Computed values

* NbWMoS6 (space group P3m1), -1.5% uniaxial strain along [11-20]: r2SCAN+D3(BJ) lattice constant a 3.222 Å, lattice constant c 18.28 Å, density 5.763 g/cm³, mean distance to the nearest neighbour 2.417 Å, shortest distance from S to its first shell of neighbours 2.403 Å, longest distance from S to its first shell of neighbours 2.449 Å
* Ge$_{2}$HgMgP$_{4}$ (space group I-4), -2.4% axial strain in the [001] direction: HSE mean transverse strain 0.845 %
* CGaTaZr (space group P-3m1), P-3m1 configuration, 17% heteroatomic pairs: r²SCAN (remark: doubtful) energy relative to the P-3m1 order with 0% unlike pairs -18.48 meV/atom
* Hg$_{2}$MgSTe$_{2}$ (space group Cm), P = 0.5 GPa: GGA-PBEsol volume 30.2 Å³ per atom